Calculations on the aqueous cleavage of the Ga-N bond of Ga(OH)2(H2O)-NHGa(OH)2(H2O) (a cluster model of GaN) by oxalic acid (microsolvated by 3 extra waters, 1 mol/L etchant, metal binds the entering ligand first) with B3LYP-D4/C-PCM (remark: this method missed its lab check; rough, as its top isn't a saddle; the metal has fewer neighbors than in many solids, so may react far more easily than its film; the metal may hold too few waters; ωB97M-V's barriers on metals are below measured ones; forms with a further bridge, which can be much lower, were left out) yield a Gibbs energy rise at 25 °C (between the two points that set ωB97M-V's barrier) of 74.2 kJ/mol.

Calculations on Si-O bond breaking by HF + H3O⁺ (aqueous, SiO_xN_y cluster model Si(NHSiH3)2(OH)-OSiH3) (reactants plus 3 explicit H2O, preformed etchant complex conc. 1 M, associative mechanism) with B3LYP-D4/C-PCM (remark: this method missed its lab check) yield a Gibbs energy rise at 25 °C (between the two points that set ωB97M-V's barrier) of 41.2 kJ/mol.

Calculations on the reaction SiH(OH)2-SiH3 + F⁻ (Si-Si cleavage, aqueous, Si cluster model) (extra explicit waters: 3, etchant: 1 M, mechanism: associative) with B3LYP-D4/C-PCM (remark: this method missed its lab check) yield a Gibbs energy rise at 25 °C (between the two points that set ωB97M-V's barrier) of 65.6 kJ/mol.

Calculations on the aqueous cleavage of the B-O bond of B(OH)2-OSi(OH)3 (a cluster model of borosilicate glass) by H2O2 (keeping its O-O bond) (extra explicit waters: 3, etchant: 1 M, mechanism: associative) with B3LYP-D4/C-PCM (remark: this method missed its lab check) yield a Gibbs energy rise at 25 °C (between the two points that set ωB97M-V's barrier) of 47.9 kJ/mol.